{"compound": "TiPtS4", "space_group": "P2/m, no. 10", "system": "with the lattice vectors of ZrPtS4", "method": "HSE06", "calculated smallest valence-to-conduction band gap at the same k-point [eV]": 1.232}